Computed values

## short-circuited W(110)/Hf0.5Zr0.5O2(001)/W(110) capacitor with a polar Pca2_1 film, 8 cation planes thick, ordered alloy, bcc W strained to fit the film, abrupt single-domain model, polarization counted from cubic fluorite, with Mo in place of the metal of the electrode's first plane at its top interface, polarized toward the top interface, at the interface that the polarization points toward
r2SCAN+rVV10 results
remark: not checked against measurements; the film reconstructed here
number of contacts per unit area between film O and electrode Mo atoms: 11.4 per nm²
shortest distance from a film oxygen atom to an electrode molybdenum atom: 2.13 Å
mean contact distance d(O_film–Mo_electrode): 2.18 Å
number of contacts per unit area between film Zr and electrode Mo atoms: 15.1 per nm²
shortest distance from a film zirconium atom to an electrode molybdenum atom: 2.76 Å
mean contact distance d(Zr_film–Mo_electrode): 3.24 Å